Calculated properties

At the HSE06 on r2SCAN geometries level, an H atom (neighbours In at 1.83 Å (which has 5 O), In at 1.97 Å (4 O); nearest O at 2.79 and 2.79 Å) at an O vacancy holding one H (charge 0; as H on metal; the missing O was bonded to 3 In; nearest metals In at 2.0 Å, In at 2.1 Å, In at 2.1 Å, Ga at 3.5 Å and In at 3.8 Å) in a-InGaZnO (In:Ga:Zn = 3:1:1) (remark: a learned potential made the glass; it may ionize in a larger cell; this form is never the stable one in HSE06) shows a net s spin on the atom (in its PAW sphere) of 0.023 electrons.

According to HSE06 on r2SCAN geometries, a Ga atom (neighbours O at 1.91, 1.93, 1.94 and 2.08 Å; H at 1.68 Å; nearest metal In at 2.96 Å; 1.58 Å from the defect) at an O vacancy holding one H (charge 0; as H on metal; the missing O was bonded to 2 In and 1 Ga; nearest metals Ga at 1.6 Å, In at 1.7 Å, Ga at 3.3 Å, In at 3.4 Å and Zn at 3.5 Å) in amorphous In-Ga-Zn oxide (In:Ga:Zn = 2:1:2) (remark: a learned potential made the glass; it may ionize in a larger cell; this form is never the stable one in HSE06) has a net s spin on the atom (in its PAW sphere) of -0.005 electrons, a net p spin on the atom (in its PAW sphere) of 0.002 electrons and a net d spin on the atom (in its PAW sphere) of 0.011 electrons.

At the LAK on r2SCAN geometries level, an H atom (neighbours In at 1.83 Å (which has 5 O); nearest O at 2.69 and 2.75 Å) at an O vacancy holding one H (charge 0; as H on metal; the missing O was bonded to 1 In, 1 Ga and 1 Zn; nearest metals Zn at 2.3 Å, Ga at 2.4 Å, In at 2.6 Å, Ga at 2.9 Å and Zn at 3.1 Å) in a-InGaZnO (In:Ga:Zn = 1:4:1) (remark: a learned potential made the glass; this form is never the stable one in HSE06) shows a net s spin on the atom (in its PAW sphere) of 0.003 electrons.

According to HSE06 on r2SCAN geometries, an H atom (neighbours Ga at 1.69 Å (which has 3 O), Ga at 1.74 Å (3 O); nearest O at 2.60 and 2.63 Å) at an O vacancy holding one H (charge 0; as H on metal; the missing O was bonded to 2 Ga and 1 Zn; nearest metals Ga at 1.8 Å, Ga at 1.8 Å, Zn at 2.2 Å, Ga at 3.0 Å and Zn at 3.1 Å) in amorphous gallium zinc oxide with an atomic Ga:Zn ratio of 2:1 (remark: a learned potential made the glass; this form is never the stable one in HSE06) has a net s spin on the atom (in its PAW sphere) of 0.000 electrons.

According to LAK on r2SCAN geometries, an H atom (neighbours Ga at 1.67 Å (which has 3 O), Ga at 1.79 Å (3 O); nearest O at 2.68 and 2.70 Å) at an O vacancy holding one H (charge 0; as H on metal; the missing O was bonded to 2 Ga and 1 Zn; nearest metals Ga at 1.9 Å, Ga at 2.0 Å, Zn at 3.4 Å, Ga at 3.7 Å and Ga at 3.7 Å) in amorphous gallium zinc oxide with an atomic Ga:Zn ratio of 1:1 (remark: a learned potential made the glass; this form is never the stable one in HSE06) has a net s spin on the atom (in its PAW sphere) of 0.001 electrons.

At the r2SCAN meta-GGA level, an In atom (neighbours O at 2.13, 2.16, 2.21, 2.22, 2.25 and 2.29 Å; nearest metal Zn at 3.09 Å; 4.9 Å from the defect) at an O vacancy with one H 2.3 Å away (charge 0; as H on metal; the missing O was bonded to 3 In; the metals nearest to the vacant site are In at 1.9 Å, In at 2.1 Å, In at 2.2 Å, In at 2.9 Å and In at 3.3 Å) in amorphous indium zinc oxide with an atomic In:Zn ratio of 5:1 (remark: a learned potential made the glass; it may ionize in a larger cell; this form is never the stable one in HSE06) shows a net s spin on the atom (in its PAW sphere) of 0.003 electrons, a net p spin on the atom (in its PAW sphere) of 0.002 electrons and a net d spin on the atom (in its PAW sphere) of 0.001 electrons.

At the HSE06 on r2SCAN geometries level, a Ga atom (neighbours O at 1.83, 1.85, 1.89 and 1.97 Å; nearest metal Ga at 2.99 Å; 4.15 Å from the defect) at an O vacancy holding one H (charge 0; as H on metal; the missing O was bonded to 1 In and 2 Ga; nearest metals Ga at 1.9 Å, In at 2.2 Å, Ga at 2.3 Å, Ga at 3.1 Å and Ga at 3.5 Å) in amorphous In-Ga oxide (In:Ga = 1:5) (remark: a learned potential made the glass; this form is never the stable one in HSE06) shows a net s spin on the atom (in its PAW sphere) of 0.022 electrons, a net p spin on the atom (in its PAW sphere) of 0.030 electrons and a net d spin on the atom (in its PAW sphere) of 0.010 electrons.

According to HSE06 on r2SCAN geometries, an O atom (neighbours Ga at 1.87 Å (which has 5 O), Zn at 1.93 Å (4 O), Zn at 2.10 Å (4 O); 2.51 Å from the defect) at an O vacancy holding two H (charge +1; as two H on metals; the missing O was bonded to 2 Ga and 1 Zn; nearest metals Ga at 1.8 Å, Ga at 2.2 Å, Zn at 2.3 Å, Ga at 2.9 Å and Ga at 3.2 Å) in amorphous gallium zinc oxide with an atomic Ga:Zn ratio of 5:1 (remark: a learned potential made the glass; the structure isn't a minimum in HSE06; this form is never the stable one in HSE06) has a net s spin on the atom (in its PAW sphere) of 0.002 electrons and a net p spin on the atom (in its PAW sphere) of 0.057 electrons.

At the LAK on r2SCAN geometries level, a Ga atom (neighbours O at 1.83, 1.84 and 1.86 Å; H at 1.66 Å; nearest metal In at 3.02 Å; 1.66 Å from the defect) at an O vacancy holding one H (charge 0; as H on metal; the missing O was bonded to 2 In, 1 Ga and 1 Zn; nearest metals Ga at 1.8 Å, In at 2.0 Å, In at 2.5 Å, Zn at 2.6 Å and In at 3.2 Å) in InGaZnO₄ (amorphous, low density, 5.53 g/cm³) (remark: a learned potential made the glass; this form is never the stable one in HSE06) shows a net s spin on the atom (in its PAW sphere) of 0.010 electrons, a net p spin on the atom (in its PAW sphere) of 0.018 electrons and a net d spin on the atom (in its PAW sphere) of 0.004 electrons.

At the HSE06 on r2SCAN geometries level, a Ga atom (neighbours O at 1.84, 1.87 and 1.98 Å; nearest metal Zn at 2.62 Å; 2.44 Å from the defect) with the most spin in its sphere at an O vacancy holding one H (charge 0; as H on metal; the missing O was bonded to 3 In; nearest metals In at 2.0 Å, In at 2.1 Å, Ga at 2.4 Å, In at 2.6 Å and Ga at 3.1 Å) in a-InGaZnO (In:Ga:Zn = 2:3:1) (remark: a learned potential made the glass; it may ionize in a larger cell; this form is never the stable one in HSE06) shows a net s spin on the atom (in its PAW sphere) of 0.148 electrons, a net p spin on the atom (in its PAW sphere) of 0.120 electrons and a net d spin on the atom (in its PAW sphere) of 0.008 electrons.

At the r2SCAN meta-GGA level, an O atom (neighbours Ga at 1.85 Å (which has 4 O), Ga at 1.97 Å (4 O), Ga at 2.35 Å (5 O), In at 2.42 Å (6 O); 2.65 Å from the defect) at an O vacancy (charge +1; the missing O was bonded to 1 In and 2 Ga; nearest metals Ga at 2.0 Å, In at 2.0 Å, Ga at 2.5 Å, Ga at 3.0 Å and Ga at 3.4 Å) in amorphous indium gallium oxide with an atomic In:Ga ratio of 1:2 (remark: a learned potential made the glass; this form is never the stable one in HSE06) shows a net s spin on the atom (in its PAW sphere) of 0.004 electrons and a net p spin on the atom (in its PAW sphere) of 0.042 electrons.

At the HSE06 on r2SCAN geometries level, an In atom (neighbours O at 2.07, 2.18, 2.18, 2.20 and 2.32 Å; H at 2.00 Å; nearest metal In at 3.06 Å; 2.0 Å from the defect) at an O vacancy holding one H (charge 0; as H on metal; the missing O was bonded to 3 In; nearest metals In at 1.8 Å, In at 2.3 Å, In at 2.3 Å, Zn at 3.1 Å and In at 3.5 Å) in amorphous indium zinc oxide with an atomic In:Zn ratio of 2:1 (remark: a learned potential made the glass; it may ionize in a larger cell; this form is never the stable one in HSE06) shows a net s spin on the atom (in its PAW sphere) of 0.013 electrons, a net p spin on the atom (in its PAW sphere) of 0.014 electrons and a net d spin on the atom (in its PAW sphere) of 0.010 electrons.

According to HSE06 on r2SCAN geometries, an In atom (neighbours O at 2.12, 2.14, 2.17, 2.23, 2.23 and 2.43 Å; nearest metal Ga at 3.13 Å; 4.7 Å from the defect) at an O vacancy (charge +1; the missing O was bonded to 2 In and 1 Ga; nearest metals Ga at 1.8 Å, In at 2.1 Å, In at 2.3 Å, In at 3.2 Å and Ga at 3.3 Å) in amorphous indium gallium oxide with an atomic In:Ga ratio of 2:1 (remark: a learned potential made the glass; the structure isn't a minimum in HSE06; it may ionize in a larger cell; this form is never the stable one in HSE06) has a net s spin on the atom (in its PAW sphere) of 0.005 electrons, a net p spin on the atom (in its PAW sphere) of 0.001 electrons and a net d spin on the atom (in its PAW sphere) of 0.000 electrons.

At the r2SCAN meta-GGA level, an In atom (neighbours O at 2.11, 2.18, 2.21, 2.22, 2.28 and 2.39 Å; nearest metal Zn at 3.06 Å; 5.0 Å from the defect) at an O vacancy (charge +1; the missing O was bonded to 2 In, 1 Ga and 1 Zn; nearest metals Ga at 2.2 Å, Zn at 2.2 Å, In at 2.4 Å, In at 2.7 Å and In at 3.2 Å) in a-InGaZnO (In:Ga:Zn = 2:1:1) (remark: a learned potential made the glass; this form is never the stable one in HSE06) shows a net s spin on the atom (in its PAW sphere) of 0.002 electrons, a net p spin on the atom (in its PAW sphere) of 0.001 electrons and a net d spin on the atom (in its PAW sphere) of 0.001 electrons.

At the LAK on r2SCAN geometries level, an In atom (neighbours O at 2.04, 2.12, 2.15, 2.16, 2.21 and 2.61 Å; nearest metal Ga at 3.03 Å; 4.93 Å from the defect) at an O vacancy holding one H (charge 0; as H on metal; the missing O was bonded to 2 Ga and 1 Zn; nearest metals Zn at 1.7 Å, Ga at 1.9 Å, Ga at 1.9 Å, Ga at 3.1 Å and Zn at 3.3 Å) in a-InGaZnO (In:Ga:Zn = 1:2:1) (remark: a learned potential made the glass; it may ionize in a larger cell; this form is never the stable one in HSE06) shows a net s spin on the atom (in its PAW sphere) of 0.007 electrons, a net p spin on the atom (in its PAW sphere) of 0.003 electrons and a net d spin on the atom (in its PAW sphere) of 0.001 electrons.

According to r2SCAN meta-GGA, an O atom (neighbours Ga at 1.89 Å (which has 3 O), Zn at 2.01 Å (4 O), Zn at 2.03 Å (4 O), Zn at 2.03 Å (4 O); 3.18 Å from the defect) at an O vacancy holding one H (charge 0; as H on metal; the missing O was bonded to 2 Ga and 1 Zn; nearest metals Ga at 1.8 Å, Ga at 1.8 Å, Zn at 1.9 Å, Zn at 3.3 Å and Zn at 3.4 Å) in amorphous gallium zinc oxide with an atomic Ga:Zn ratio of 1:5 (remark: a learned potential made the glass; it may ionize in a larger cell; this form is never the stable one in HSE06) has a net s spin on the atom (in its PAW sphere) of 0.005 electrons and a net p spin on the atom (in its PAW sphere) of 0.050 electrons.

According to LAK on r2SCAN geometries, an O atom (neighbours Ga at 1.82 Å (which has 3 O), Ga at 1.83 Å (4 O), Zn at 2.08 Å (5 O); 3.19 Å from the defect) at an O vacancy holding one H (charge 0; as H on metal; the missing O was bonded to 1 Ga and 2 Zn; nearest metals Zn at 1.6 Å, Zn at 2.0 Å, Ga at 2.3 Å, In at 3.1 Å and Ga at 3.4 Å) in a-InGaZnO (In:Ga:Zn = 5:1:3) (remark: a learned potential made the glass; it may ionize in a larger cell; this form is never the stable one in HSE06) has a net s spin on the atom (in its PAW sphere) of 0.006 electrons and a net p spin on the atom (in its PAW sphere) of 0.043 electrons.

According to LAK on r2SCAN geometries, a Ga atom (neighbours O at 1.81, 1.83 and 1.83 Å; nearest metal Zn at 2.91 Å; 1.77 Å from the defect) with the most spin in its sphere at an O vacancy with one H 4.0 Å away (charge 0; as H on metal; the missing O was bonded to 2 In and 2 Zn; the metals nearest to the vacant site are Ga at 1.8 Å, In at 2.0 Å, Zn at 2.1 Å, Zn at 2.8 Å and Zn at 3.3 Å) in amorphous In-Ga-Zn oxide (In:Ga:Zn = 1:1:2) (remark: a learned potential made the glass; this form is never the stable one in HSE06) has a net s spin on the atom (in its PAW sphere) of 0.043 electrons, a net p spin on the atom (in its PAW sphere) of 0.073 electrons and a net d spin on the atom (in its PAW sphere) of 0.015 electrons.

At the LAK on r2SCAN geometries level, a Zn atom (neighbours O at 1.86, 1.94 and 1.95 Å; nearest metal In at 2.90 Å; 2.14 Å from the defect) at an O vacancy with one H 2.7 Å away (charge 0; as H on metal; the missing O was bonded to 2 In and 1 Zn; the metals nearest to the vacant site are In at 1.7 Å, Zn at 2.1 Å, In at 2.2 Å, In at 3.1 Å and Zn at 3.7 Å) in amorphous indium zinc oxide with an atomic In:Zn ratio of 1:1 (remark: a learned potential made the glass; this form is never the stable one in HSE06) shows a net s spin on the atom (in its PAW sphere) of 0.002 electrons, a net p spin on the atom (in its PAW sphere) of 0.013 electrons and a net d spin on the atom (in its PAW sphere) of 0.018 electrons.

At the HSE06 on r2SCAN geometries level, an In atom (neighbours O at 2.14, 2.14, 2.16, 2.21, 2.22 and 2.25 Å; nearest metal In at 2.99 Å; 2.77 Å from the defect) at an O vacancy with one H 3.9 Å away (charge 0; as H on metal; the missing O was bonded to 1 In and 2 Ga; the metals nearest to the vacant site are Ga at 1.4 Å, In at 2.2 Å, In at 2.5 Å, In at 2.6 Å and In at 3.6 Å) in amorphous indium gallium oxide with an atomic In:Ga ratio of 3:1 (remark: a learned potential made the glass; this form is never the stable one in HSE06) shows a net s spin on the atom (in its PAW sphere) of 0.002 electrons, a net p spin on the atom (in its PAW sphere) of 0.002 electrons and a net d spin on the atom (in its PAW sphere) of 0.001 electrons.

At the HSE06 on r2SCAN geometries level, a Zn atom (neighbours O at 1.95, 1.96 and 1.99 Å; nearest metal Zn at 2.86 Å; 1.96 Å from the defect) at an O vacancy with one H 2.1 Å away (charge 0; as H on metal; the missing O was bonded to 4 Zn; the metals nearest to the vacant site are Zn at 1.9 Å, Zn at 2.0 Å, Zn at 2.1 Å, Zn at 2.4 Å and Zn at 2.7 Å) in amorphous indium zinc oxide with an atomic In:Zn ratio of 1:5 (remark: a learned potential made the glass; it may ionize in a larger cell; this form is never the stable one in HSE06) shows a net s spin on the atom (in its PAW sphere) of 0.040 electrons, a net p spin on the atom (in its PAW sphere) of 0.035 electrons and a net d spin on the atom (in its PAW sphere) of 0.006 electrons.

According to r2SCAN meta-GGA, an O atom (neighbours Zn at 1.91 Å (which has 4 O), Zn at 1.97 Å (4 O), In at 2.15 Å (5 O), In at 2.36 Å (6 O); 2.5 Å from the defect) at an O vacancy with one H 3.5 Å away (charge 0; as H on metal; the missing O was bonded to 1 In, 1 Ga and 2 Zn; the metals nearest to the vacant site are In at 1.7 Å, In at 2.2 Å, In at 2.3 Å, Zn at 2.9 Å and Ga at 3.4 Å) in a-InGaZnO (In:Ga:Zn = 4:2:3) (remark: a learned potential made the glass; this form is never the stable one in HSE06) has a net s spin on the atom (in its PAW sphere) of 0.003 electrons and a net p spin on the atom (in its PAW sphere) of 0.041 electrons.

At the LAK on r2SCAN geometries level, an O atom (neighbours Zn at 1.83 Å (which has 3 O), Zn at 1.89 Å (4 O), Zn at 2.00 Å (4 O); 2.74 Å from the defect) at an O vacancy (charge +1; the missing O was bonded to 2 In and 2 Zn; nearest metals Zn at 2.1 Å, In at 2.1 Å, Zn at 2.2 Å, In at 2.3 Å and Ga at 3.7 Å) in a-InGaZnO (In:Ga:Zn = 5:1:6) (remark: a learned potential made the glass; the structure isn't a minimum in HSE06; it may ionize in a larger cell; this form is never the stable one in HSE06) shows a net s spin on the atom (in its PAW sphere) of 0.006 electrons and a net p spin on the atom (in its PAW sphere) of 0.037 electrons.